Formula  Functional  Remark  Relative energy of substitutional In, referenced to the most stable In state there [eV]  Energy difference between the substitutional In–vacancy pair on Ru sites and the most stable state of In there [eV]
In diffusion along the (10-12)[1-210] symmetric tilt grain boundary in hcp Ru  RPBE  the same calculation in r2SCAN missed its lab check  0.00  0.90